Simulation summary

At the PBE0-D3(BJ) level, the gas-phase reaction SiMe3(OEt) + HF → SiMe2F(OEt) + CH4 shows a ΔH_rxn at 298 K of -151.3 kJ mol⁻¹ and a reaction entropy at 298 K and 1 bar of 2 J/(mol K).

At the ωB97M-V//ωB97X-D3(BJ) level, the exchange reaction ScCl3(g) + SiH(CH3)3(g) → ScHCl2(g) + SiCl(CH3)3(g) (remark: not checked against measurements) shows a ΔrH(298 K) of 98.5 kJ mol⁻¹, a reaction free energy ΔG at 100 °C and 1 bar of 94.3 kJ mol⁻¹, a reaction free energy ΔG at 200 °C and 1 bar of 92.6 kJ mol⁻¹, a reaction free energy ΔG at 300 °C and 1 bar of 90.7 kJ mol⁻¹ and a reaction free energy ΔG at 400 °C and 1 bar of 88.6 kJ mol⁻¹.

At the ωB97M-V//PBE0-D3(BJ) in PySCF level, the gas-phase reaction Al(Me-amd)Cl2 → Al(CH3NC(CH3)NCH2)Cl2 + H (Me-amd: N,N'-dimethylacetamidinate) (remark: not checked against measurements) shows a ΔrH(298 K) of 372.1 kJ mol⁻¹.

At the r2SCAN-D4//PBE0-D3(BJ) level, the gas-phase reaction HfCpCl3 → HfCl3 + Cp (remark: not checked against measurements) shows a ΔrH(298 K) of 411.6 kJ mol⁻¹.

At the PBE0-D3(BJ) level, the gas-phase reaction P(iBu)3 → PH(iBu)2 + Me2C=CH2 (remark: not checked against measurements) shows a ΔH_rxn at 298 K of 105.0 kJ mol⁻¹ and a reaction entropy at 298 K and 1 bar of 189 J/(mol K).

According to PBE0-D3(BJ), the gas-phase reaction GeCl3(O2CH) → GeHCl3 + CO2 (remark: not checked against measurements) has a ΔH_rxn at 298 K of -2.9 kJ mol⁻¹ and a reaction entropy at 298 K and 1 bar of 139 J/(mol K).

According to r2SCAN+rVV10//PBE0-D3(BJ), the gas-phase reaction Ir(hfac)(CO)2 → Ir(CF3)(CO)2 + CF3C(O)CHCO (hfac: hexafluoroacetylacetonate) (remark: not checked against measurements) has a ΔrH(298 K) of 286.0 kJ mol⁻¹.

According to PBE0-D3(BJ)//ωB97X-D3(BJ), vapor-phase SiH2Cl2 addition to RuO4 producing RuO3(SiH2ClO)Cl (remark: not checked against measurements; a species has a lower, rearranged form) has a ΔrH(298 K) of 89.8 kJ mol⁻¹.

At the PBE0-D3(BJ)//ωB97X-D3(BJ) level, the gas-phase conversion of MoO2I2 to MoO2(CH3O)I via protonolysis by CH3OH with release of HI (remark: the same calculation in ωB97M-V missed its lab check on transition metals' reaction enthalpies) shows a ΔrH(298 K) of 11.8 kJ mol⁻¹.

At the PW6B95-D3(BJ)//ωB97X-D3(BJ) level, the gas-phase reaction Si(OCH3)3(CH2CH2CH3) + SiH3OH → Si(OCH3)2(OSiH3)(CH2CH2CH3) + CH3OH (second reactant: a molecular model of a lone silanol, in its smallest model; surface modeled: silica) (remark: not checked against measurements) shows a ΔrH(298 K) of -21.6 kJ mol⁻¹.

At the ωB97M-V//PBE0-D3(BJ) level, the gas-phase reaction Sn(hmds)2 + HF → SnF(hmds) + SiMe3(NHSiMe3) (hmds: bis(trimethylsilyl)amido) (remark: not checked against measurements) shows a ΔH_rxn at 298 K of -78.6 kJ mol⁻¹, a G(products) − G(reactants) at 298 K and 1 bar of -104 kJ mol⁻¹, a G(products) − G(reactants) at 500 K and 1 bar of -123 kJ mol⁻¹ and a G(products) − G(reactants) at 700 K and 1 bar of -141 kJ mol⁻¹.

According to ωB97M-V//PBE0-D3(BJ), the gas-phase reaction RuHI2 → RuI + HI (remark: not checked against measurements; unsure, as CCSD(T) disagrees; spin-orbit coupling is treated only roughly) has a ΔH_rxn at 298 K of 181.3 kJ mol⁻¹, a G(products) − G(reactants) at 298 K and 1 bar of 145 kJ mol⁻¹, a G(products) − G(reactants) at 500 K and 1 bar of 118 kJ mol⁻¹ and a G(products) − G(reactants) at 700 K and 1 bar of 91 kJ mol⁻¹.